Calculated properties

B2 iron rhodium, (110) surface, 12.6 Å slab by GGA-PBEsol -> work function 4.93 eV
MgHg2 (I4/mmm), (100) surface, 9.8 Å film by GGA-PBE -> work function 3.95 eV
ordered Zr₀.₅Ti₀.₅Si₂ (Amm2), (010) surface, 7.2 Å slab by GGA-PBE -> work function 4.40 eV
ScVSi4 (F222), (110) surface, 6.3 Å film by vdW-DF-C09 -> work function 4.05 eV